DFT results

Crystal & System & Theory & Remark & Result \\
\hline
gaseous SnMe2(OMe)2 & name: dimethoxodimethyltin & binary-encounter-Bethe (BEB) theory on Hartree-Fock orbitals with an ωB97M-V threshold & not checked against measurements & peak total electron-impact ionisation cross-section 17.8 Å²; electron energy at the ionization cross section maximum 78 eV \\
neutral Kr atom interacting with a neutral Lu atom in vacuum & lowest-energy state found, with respect to the isolated atoms & scalar-relativistic MP2 & not checked against measurements; less sure, as one determinant describes the pair poorly & E_int at R = 3 Å 0.399 eV; E_int at R = 3.25 Å 0.187 eV; E_int at R = 3.5 Å 0.092 eV \\